Computed values

With r2SCAN+rVV10, we obtain for substitutional Pb on the Mg site (Pb_Mg) in Mg4As3 in I-43d, #220 (1-in-16 replacement) a substitution energy E_sub of 1.44 eV. With MACE-MPA-0+D3(BJ) (machine-learned potential), we obtain for substitutional Li on the S site (Li_S) (site 1 of 3) in ZrS3 in P21/m, #11 (1-in-24 replacement) a substitution energy E_sub of -0.66 eV. With r²SCAN, we obtain for substitutional Cu on the Mo site (Cu_Mo) in MoAl5 in P6322, #182 (1-in-8 replacement) (remark: doubtful) a substitution energy E_sub of 2.23 eV. With r2SCAN+D3(BJ)-ATM, we obtain for C substituting for N (site 3 of 6) in Sc4In3AlN8 in Pmm2 (1 in 16) a substitution energy E_sub of 3.98 eV. Calculations on substitutional Sn on the Al site (Sn_Al) (site 2 of 4) in Hf3WAl8 in R3m, #160 (1-in-32 replacement) with PET-MAD-S 1.6 (machine-learned potential) yield a substitution energy E_sub of 1.61 eV. With PET-MAD-S 1.6 (machine-learned potential), we obtain for substitutional F on the B site (F_B) in Ta3B2 in P4/mbm, #127 (1-in-12 replacement) a substitution energy E_sub of 0.58 eV. With HSE, we obtain for substitutional Mo on the Zn site (Mo_Zn) in LN-type ZnTiO3 (1-in-8 replacement) (remark: doubtful: it includes the strain energy of another functional's geometry) a substitution energy E_sub of 1.07 eV. With r²SCAN, we obtain for substitutional Ge on the In site (Ge_In) (next to 4 P) in In4NP3 in Amm2, #38 (1-in-16 replacement) a substitution energy E_sub of -0.14 eV. Calculations on substitutional Bi on the Sb site (Bi_Sb) in AuSb in Pnma, #62 (1-in-16 replacement) with r²SCAN (remark: doubtful: it includes the strain energy of another functional's geometry) yield a substitution energy E_sub of 0.05 eV. With r²SCAN, we obtain for substitutional I on the Se site (I_Se) (next to 6 Pb) in Pb3Sn2S3Se2 in Cm, #8 (1-in-6 replacement) a substitution energy E_sub of 0.70 eV. With AM05, we obtain for substitutional In on the Hg site (In_Hg) (site 2 of 2) in CuHgSeBr in Pmma, #51 (1-in-8 replacement) (remark: doubtful: it includes the strain energy of another functional's geometry) a substitution energy E_sub of 0.08 eV. Calculations on Bi substituting for Sb in Ba2Mg4Sn3Sb in P-4m2 (1 in 4) with r2SCAN+SOC (remark: doubtful: it includes the strain energy of another functional's geometry) yield a substitution energy E_sub of 0.29 eV.